At the rVV10 level, MnNiSe₂ (P-4m2, tetragonal) shows a bulk elastic modulus of 50 GPa.
At the PBEsol level, IrAgCu₂ (P4/mmm, tetragonal) shows a calculated band gap of 0.00 eV.
According to PBEsol+DMFT, Ni₂B (dinickel boride) (P6₃/mmc, hexagonal) has a largest long-lived d-shell local moment in the paramagnetic state of 0.070 μB, a largest instantaneous d-shell moment m_inst of 1.040 μB and a quasiparticle mass renormalisation of 1.292.
According to HISS, Cu3Al5 (Amm2) has a calculated band gap of 0.00 eV.
According to HSE06, NbW₃Al₄ (Pm, monoclinic) (in the Ti₃NbAl₄ lattice) has a density of states within about 0.2 eV of the Fermi energy of 0.384 states/eV per atom.
At the GAM level, MoTi₅C₄Si₂ (P3m1, trigonal) (remark: doubtful: it includes the strain energy of another functional's geometry) shows an E_form of -0.39 eV/atom.
According to HSE06, K₂InBiCl₆ (R3, rhombohedral) ([11-20], [0001] shear strain component = +3.38%) has a calculated minimum direct band gap of 3.072 eV.
According to HSE06, Y₂Ga₂Se (C2/m, monoclinic) has a calculated band gap of 0.00 eV.
According to HSE06, ordered Sc₀.₇₅In₀.₂₅N (Pmmm, orthorhombic) has a calculated minimum direct band gap of 1.814 eV.
According to MACE-MPA-0 (machine-learned potential), Ru2AgNi (P4mm) has a lowest zone-center optical phonon frequency (negative if imaginary) of 84.18 cm^-1.
According to SevenNet-0 (machine-learned potential), Fe₃Co₄Ga (P4/mmm, tetragonal) has a lowest zone-center optical phonon frequency (negative if imaginary) of -50.24 cm^-1.
At the LAK level, BaLaZn₂Si₂ (P-3m1, trigonal) shows an E_form of -0.54 eV/atom.